First-principles data

GGA-PBEsol predicts that the band of the Si-O stretch of O bonded to Hf and Si (mixed with the Hf-O stretch of O bonded to Hf and Si; one mode per cell) at the reacting site after the step O-HfCl3* + H2Se → O-HfCl2(SeH)* + HCl (earlier: HfCl4 binds at O-H and loses Cl as HCl) on α-cristobalite SiO2(101) surface with 4.9 single silanol groups per nm² (1.6 nm² supercell) (remark: such values missed their lab check in r2SCAN+rVV10; the product may have lower forms) has a harmonic wavenumber of 1006 cm^-1.
rev-vdW-DF2 predicts that a GaSe-supported ZrSSe layer (Se-Zr-S bottom to top) in AbbA CaB registry (site order bottom to top, uppercase = anion, coherently strained layers) (remark: not checked against measurements) has an absolute VBM position (referenced to the vacuum above) of -5.838 eV and a conduction band minimum relative to the top vacuum level of -5.296 eV.